Simulation summary

ReWMoNbSe₈ (space group Pmm2, no. 25); GFN1-xTB (tight binding); theoretical electronic band gap 0.0 eV
Co₇Zr (space group Fm3̄m, no. 225), lattice fixed to that of ZrIr₇; PBEsol+DMFT; theoretical electronic band gap 0.0 eV
RbN₃ (space group R3̄m, no. 166); HSE06; theoretical electronic band gap 5.2 eV
Ni₂CoWMoSi₄ (space group C2, no. 5), at 8 gigapascals; HSE06; theoretical electronic band gap 0.0 eV